Simulation summary

When the reaction of W(OH)F5 with H2O to form W(OH)2F4 and HF in the gas phase is calculated with PW6B95-D3(BJ)//ωB97X-D3(BJ) (remark: the same calculation in ωB97M-V missed its lab check on transition metals' reaction enthalpies), the reaction enthalpy at 298 K is 19.7 kJ/mol.
We ran r2SCAN+rVV10//rev-vdW-DF2 on the reaction HfI2* → HfI* + I* on Hf/N-terminated HfN(100) (remark: this method puts whole depositions too far uphill) and found that its reaction energy (each species adsorbed separately) is 0.54 eV.
When the etch step (*C)3CH + H2O(g) + H2O(g) → (*C)3C(OH) + H2(g) + H2O(g) (H2O replacing H, with a second H2O as the proton's relay) on diamond(111):H at one monolayer, one H bonded to each outermost C atom (computational cell spanning 0.88 nm² in the surface plane) is calculated with r2SCAN+rVV10, the length of the new C-O bond in the product is 1.44 Å.
When Mg incorporated on the Si sublattice next to B incorporated on the C sublattice in 4H-SiC (on the quasi-cubic site of C and the quasi-cubic site of Si, net spin 1 μB at charge +2 and 2 μB at charge +1) is calculated with HISS (remark: it has rearranged away from the named sites; one charge is never the lowest (negative U); the same atoms are lower as another defect; such values missed their lab check), the vertical emission energy if radiative (electron capture at charge +2) is 1.39 eV, the vertical photoionization energy (electron release from charge +1) is 2.41 eV, the vertical emission energy if radiative (hole capture at charge +1) is 1.27 eV and the vertical photoionization energy (hole release from charge +2) is 2.29 eV.
We ran HSE on an O atom in an interstitial position near the boundary between monoclinic HfO$_{2}$(001) and amorphous SiO$_{2}$ (0.3 Å into the monoclinic HfO2 from interface 2, bonded to 2 Si at charge +2, bonded to 2 Si at charge -2) (remark: one site in one model; the defect moves or rebonds away from this site; this method missed its lab check; includes rebonding) and found that its mass-weighted displacement ΔQ between the charge states (0/-2) is 9.5 amu^½ Å.
When Si incorporated on the Ga sublattice next to In incorporated on the Ga sublattice in GaN (charge +1, C1 symmetry, local vibrational mode: the 5th highest of 7, in a phonon gap) is calculated with r²SCAN, the share of the mode's kinetic energy (on the defect's Si) is 0.42, the share of the mode's kinetic energy (on an N 1.76 Å from the defect's Si) is 0.13, the share of the mode's kinetic energy (on an N 1.78 Å from the defect's Si) is 0.06, the share of the mode's kinetic energy (on an N 1.77 Å from the defect's Si) is 0.06, the share of the mode's kinetic energy (on an N 1.79 Å from the defect's Si) is 0.05 and the share of the mode's kinetic energy (on a nearby In) is 0.02.
We ran r²SCAN on F at the Ru(0001)/Si-terminated 3C-SiC(111) coincidence interface (one impurity atom per 0.76 nm², near-coincidence match of 4:3 surface cells, in-plane rotation 30°, misfit accommodated by straining SiC 1.4% and 1.4%) (remark: not checked against measurements; an idealized interface, with no sites tried inside the SiC) and found that its free-surface segregation energy from a substitutional site in bulk Ru (negative if bound) (solute on the Ru fracture surface) is -5.04 eV.
We ran r2SCAN on r2SCAN+rVV10 geometries on a surface N atom (bonded to 4 Ta, and to Ta of the adsorbate; 0.4 Å above the adsorbate-free surface's top heavy atom) beside intact adsorbed Ta(NMe2)5 on uncovered, distorted (100) face of TaN in its cubic phase (at a coverage of 0.65/nm²) (remark: the thin slab distorts; the surface is metastable, as it has a lower form; partly dissociated, with a bond stretched by over 18%) and found that its Bader charge of N (ground state) is -1.64 e and its Bader charge of N (with the core hole, counting its charge) is -1.40 e.
When Te on O's site in monoclinic ZrO2 in P21/c (charge -1, spin 1/2, on the O site with 3 Zr at a mean 2.09 Å, about C1 symmetry, nucleus: Zr with 6 O at 2.11 to 2.26 Å and 1 Te at 2.60 Å, with the most spin) is calculated with PBEsol on HSE06 geometries (remark: hardly checked against measurements for such a metal; the orbital term is left out, and may be large; the isotropic part lacks core polarization), the axial ⁹¹Zr hyperfine coupling b (A∥ = a + 2b) is 9.21 MHz.
When bilayer WSSe with the S–S interface (Se–W–S/S–W–Se) and AbA BcB stacking (biaxially strained by +2%, stacking written from the bottom layer up, anion sites capitalized) is calculated with HSE06 on r2SCAN+rVV10 geometries (remark: not checked against measurements), the valence band maximum relative to the vacuum above (at Γ) is -4.873 eV, the share of the valence band maximum on layer 1 from the bottom is 47 %, the share of the valence band maximum on layer 2 from the bottom is 53 %, the conduction band minimum relative to the vacuum above (at K) is -3.709 eV, the share of the conduction band minimum on layer 1 from the bottom is 100 % and the share of the conduction band minimum on layer 2 from the bottom is 0.00 %.
When a Si dangling bond (backed by three Si, a centre of the Pb family) with P in place of the Si near the interface of SiO$_{2}$ on fully strained Si$_{0.75}$Ge$_{0.25}$(110) (a$_{∥}$ = a_Si) (Si$_{0.75}$Ge$_{0.25}$ side of interface 1, d = 1.0 Å) is calculated with HISS (remark: one site in one model; not checked against measurements), the passivation reaction energy (negative if exothermic) exchanging atoms with black P and Si (Fermi level at mid-gap of Si0.75Ge0.25) is -1.59 eV.
When a Ga atom (with a share of the trapped electrons; neighbours O at 1.86, 1.86 and 1.88 Å; nearest metal Ga at 2.39 Å; 2.31 Å from the defect) at interstitial H (charge -1; as a hydroxyl; nearest metals Ga at 2.3 Å, Ga at 2.5 Å, Ga at 2.6 Å, Zn at 2.6 Å and In at 2.6 Å) in amorphous mixed oxide of indium, gallium and zinc in the atomic proportions 2:1:2 is calculated with HSE06 on r2SCAN geometries (remark: such values missed their lab check; a learned potential made the glass; metals trap two of the electrons, and in HSE06 such forms are almost never as stable as charge +1; includes a lasting rearrangement of the glass), the quadrupole coupling C_Q of ⁷¹Ga is -20.9 MHz and the field-gradient asymmetry η is 0.12.
When a gain peak (mostly the antisymmetric stretch of H bonded to B and Ge) in the infrared difference spectrum (after less before, reacting groups only, field normal to the surface, 20 cm-1 line width) of the step B2H6(g) → BH3* + BH3(g) (at two bonded surface atoms (bare Ge and bare Ge)) on otherwise H-saturated Ge(110) surface (cell covering 1.4 square nanometres) is calculated with r2SCAN+rVV10 (remark: not checked against measurements; the product may have lower forms), the infrared intensity gained (per cell, as that of one line of the same height) is 26 km/mol.
We ran r2SCAN+rVV10 on the reaction B(C2H5)2* → BH(C2H5)* + C2H4(g) (β-hydride elimination; the group's β H atom goes to the B atom that bore the alkyl) at the two atoms of one dimer (Ge-B(C2H5)2 and Ge-H) on otherwise H-covered Si(001)-2×1, with its top layer of Ge (calculated in a cell of 2.36 square nanometers) (remark: its k-points omit Γ, so the gap may be too wide) and found that its highest occupied level of the slab (before the step, relative to vacuum) is -5.10 eV, its lowest unoccupied level of the slab (before the step, relative to vacuum) is -3.09 eV, its highest occupied level of the slab (after the step, with any gaseous product gone, relative to vacuum) is -5.18 eV and its lowest unoccupied level of the slab (after the step, with any gaseous product gone, relative to vacuum) is -3.18 eV.
We ran rev-vdW-DF2 on NH3 adsorbed on Ru(10-15) precovered with 1.8 (Cp) per nm² (1.69 nm² cell) and found that its shortest bond from adsorbate N to surface Ru is 2.19 Å and its longest N-H bond length within the adsorbate is 1.03 Å.
When an isolated [100] nanowire with a diameter of 0.8 nm, made of W$_{2}$N in I4$_{1}$/amd, No. 141 (18-atom W$_{12}$N$_{6}$ repeat unit) is calculated with r²SCAN (remark: not checked against measurements; partly reconstructed from the ideal cut), the excess energy over the bulk crystal (0 K) is 0.889 eV/atom and the excess energy per nominal surface area (0 K) is 2.36 J/m².
We ran harmonic transition-state theory on rev-vdW-DF2 on the Si$_{2}$H$_{6}$* → SiH$_{3}$SiH$_{2}$* + H* step on Si-terminated CoSi$_{2}$(111) at a PF$_{3}$ precoverage of 1.8 nm⁻² (1.12 nm² of surface per periodic cell) (remark: this method missed its lab check on clean surfaces' barriers; an adsorbed state may be short-lived; the barrier may be far too high, as the top wasn't joined to the reactant; no saddle, as the path falls straight to the products) and found that its log10 of the backward rate constant in s⁻¹ (300 °C, per site at unit coverages) is 3.1.
When the band of the antisymmetric Si-C stretch of CH3 bonded to Si (mixed with the rock of CH3 bonded to Si; 2 modes per cell) at the reacting site after the step O-H* + SiMe3(NMe2) → O-SiMe3* + HNMe2 on fully OH-passivated Si(111) (one group on each first-layer atom) (cell covering 1.2 square nanometres) is calculated with r2SCAN+rVV10 (remark: an idealized termination; the product may have lower forms), the harmonic wavenumber (intensity-weighted mean) is 690 cm-1 and the harmonic wavenumber with D in place of H is 553 cm-1.
We ran HSE06 on r2SCAN+rVV10 geometries on P21/c Hf$_{0.5}$Zr$_{0.5}$O$_{2}$ with 3.12% of the cations replaced by Be, charge-balanced by O vacancies at 1.56% site concentration (ε$_{xx}$ = ε$_{yy}$ = +2% referred to the polar phase's (111) plane, this phase's own lowest-energy orientation, one SQS realization, Zr$_{16}$Hf$_{15}$BeO$_{63}$) (remark: not checked against measurements) and found that its highest filled level relative to the polar Pca21 film's (aligned at the anions) is -0.11 eV and its lowest empty level relative to the polar Pca21 film's (aligned at the anions) is -0.35 eV.
When a C atom (in C5H10O2; bonded to 2 O and C, and to C of the surface) of reacted tBuCOOH (turned into C6H13O2 (with CH3 from the slab, on Si)) on amorphous SiO$_{2}$ slab with 2.1 –OSiMe3/nm² and 2.1 OH/nm² on its surface (at a coverage of 0.69/nm²) is calculated with r2SCAN on r2SCAN+rVV10 geometries (remark: one small patch, and a learned potential made the glass; the surface is metastable, as it has a lower form; other products may be lower), the Bader charge of C (ground state) is 1.04 e, the Bader charge of C (with the core hole, counting its charge) is -0.02 e and the adsorbate's gain of Bader electrons with the core hole (which overstates the charge transfer) is 0.61.
We ran r2SCAN+rVV10 on a C atom (in C2F2; bonded to F and C, and to N of the surface) of reacted hexafluorobutadiene (split into C2F3 (on N and Si), C2F2 (on N and Si) and F (on Si)) on pristine (0001) facet of β-phase Si$_{3}$N$_{4}$ (at a coverage of 0.67/nm²) (remark: the surface is metastable, as it has a lower form; other products may be lower) and found that its bond length C-F is 1.34 Å, its bond length C-C is 1.35 Å, its bond length C-N (to the surface) is 1.38 Å and its height above the adsorbate-free surface's top heavy atom is 0.9 Å.
When one H2 molecule in In$_{2}$O$_{3}$ in the amorphous state is calculated with PBE0-D3(BJ) on r2SCAN+rVV10 geometries (remark: not checked against measurements; a learned potential made the glass; for the intact gas, which may also react with the glass; in some cells a lower path may be missing, or the barrier is only a lower bound for its path), the barrier to permeation (highest point of the easiest path through the glass, relative to the free gas, median over 5 cells) is 1.89 eV and the barrier to diffusion (highest point of the easiest path through the glass, relative to the lowest site, median over 5 cells) is 1.81 eV.
We ran r²SCAN on an In atom (bonded to 5 O at 2.07 to 2.26 Å) in amorphous mixed oxide of indium, gallium and zinc in the atomic proportions 2:1:3 (quenched structure 7, no defects) (remark: such values missed their lab check, which had only other elements; a learned potential made the glass) and found that its quadrupole coupling C_Q of ¹¹⁵In is 174 MHz and its field-gradient asymmetry η is 0.32.
When Hf-substituted wurtzite AlN (cation-site fraction 6.25%) with compensating cation vacancies (cation-site fraction 2.08%) (ε = -2% (biaxial), (0001) film, Al$_{44}$Hf$_{3}$N$_{48}$ SQS supercell, collective wurtzite-to-wurtzite inversion via the layered-hexagonal geometry) is calculated with r2SCAN+rVV10 (remark: this method missed its lab check; real films switch at far lower fields), the intrinsic coercive field from the path's steepest slope (forward) is 39.4 MV/cm and the intrinsic coercive field from the path's steepest slope (backward) is 39.3 MV/cm.
When the H interstitial next to a Ga antisite on the As site in GaAs (M$_{tot}$ = 0 μ_B at q = +1, M$_{tot}$ = 1 μ_B at q = 0) is calculated with HISS (remark: the spin is unsure), the mass-weighted displacement ΔQ between the charge states (+1/0) is 4.30 amu^½ Å and the largest displacement of an atom between the charge states (+1/0) is 0.34 Å.
We ran LDA on a SnSSe/ZrSe$_{2}$ van der Waals bilayer midway between AbC AcB and AbC BaC stacking, upper SnSSe layer with S facing ZrSe$_{2}$, Se facing vacuum and Sn in between (registry given bottom first, anions in caps, strained to a shared lattice constant a) (remark: not checked against measurements; rough, as the gap is nearly or fully closed) and found that its energy relative to AbC AcB stacking is 26.23 meV per unit cell, its interlayer spacing between the facing atomic planes is 2.931 Å and its electrostatic potential step (vacuum above minus below) is 220.4 mV.
When the reaction Ge-O + NH3 → Ge-NH2 + H-O of one molecule with one Ge-O bond in GeO$_{2}$ in the amorphous state (representative 1.76 Å Ge–O bond, attacked Ge with Ge–O distances 1.74, 1.75, 1.76, 1.77 Å, leaving O bonded to 2 Ge at 126° to the bond) is calculated with PBE0-D3(BJ) on r2SCAN+rVV10 geometries (remark: a learned potential made the glass; the highest of 2 saddles; the attacked bond doesn't fully break; a higher saddle may lie on the way), the computed gap of the cell at Γ (at the transition state) is 4.21 eV.
We ran transition-state theory on rev-vdW-DF2 on r2SCAN+rVV10 geometries on one He atom in WO$_{3}$ in the amorphous state (remark: not checked against measurements; a learned potential made the glass; its cells are open ones, with large voids; may be far too high, as there is hardly a barrier; uncertain by an order of magnitude or more; a real film may be far more permeable; in some cells the top is approximate, as no saddle converged, or the barrier is only a lower bound for its path, or a lower path may be missing) and found that its log10 of the permeability in mol/(m s Pa) (dilute gas, 25 °C, median over 3 cells) is -11.7, its log10 of the permeability in mol/(m s Pa) (dilute gas, 200 °C, median over 3 cells) is -11.8 and its log10 of the permeability in mol/(m s Pa) (dilute gas, 400 °C, median over 3 cells) is -11.7.
When the aqueous reaction H2O2 + Si(OH)3(PH2) → H2O + Si(OH)3(OPH2) (undissociated molecules at 1 mol/L in pure water, no explicit solvent) is calculated with LC-ωPBE-D3(BJ)/SMD//B3LYP-D4 (remark: checked against only a few measurements), the Gibbs energy of reaction at 25 °C is -397.1 kJ/mol.
When a Zn atom (bonded to 4 O; 3.85 Å from the defect) at interstitial H (charge -1; as a hydroxyl; nearest metals In at 2.5 Å, In at 2.6 Å, In at 2.8 Å, In at 2.9 Å and In at 3.3 Å) in amorphous In-Zn oxide (In:Zn = 1:2) is calculated with LAK on r2SCAN geometries (remark: such values missed their lab check; a learned potential made the glass; metals trap two of the electrons, and in HSE06 such forms are almost never as stable as charge +1; includes a lasting rearrangement of the glass), the quadrupole coupling C_Q of ⁶⁷Zn is 23.7 MHz.
We ran PBE0-D3(BJ) on r2SCAN+rVV10 geometries on the reaction C-C + HBr → C-Br + H-C of one molecule with one C-C bond in hydrogenated amorphous carbon (a-C:H, 36 at.% H, C$_{96}$H$_{54}$ cell) (at one 1.58 Å bond picked for a low transition state, with the attacked C bonded to 4 C, and the leaving C to 1 H and 2 C at angles of 110° and 125° to the bond) (remark: not checked against measurements; the glass is a bond-switching model; the molecule is no longer intact at the start) and found that its energy of the molecule beside the bond before it reacts (relative to the free gas and the empty glass) is -1.37 eV.
When the SiF$_{3}$CH$_{3}$* fragmentation step giving CH$_{3}$* + SiF$_{3}$* on an Pt(111) slab is calculated with r2SCAN+rVV10//rev-vdW-DF2 (remark: not checked against measurements), the reaction energy (each species adsorbed separately) is -1.01 eV.